Computed values

Within r²SCAN+rVV10, wurtzite AlN with Sc on 25% of the cation sites, with the dopants filling whole columns along c (stress-free, Al36Sc12N48 cell) is found to have a mean Bader charge of Al of 2.50 e, a mean Bader charge of Sc of 1.89 e and a mean Bader charge of N of -2.34 e.
Within r²SCAN+rVV10, B-doped layered hexagonal AlN (4.17% of cation sites, layers held flat) (Al46B2N48 SQS supercell, one configuration, coherent with wurtzite (0001) at 0% biaxial strain) is found to have a mean Bader charge of Al of 2.53 e, a mean Bader charge of B of 2.31 e and a mean Bader charge of N of -2.52 e.
wurtzite AlN with compensating vacancies on 2.08% of the cation sites and compensating vacancies on 2.08% of the N sites (stress-free, Al47N47 cell) was studied in r²SCAN+rVV10, where its mean Bader charge of Al equals 2.50 e and its mean Bader charge of N equals -2.50 e.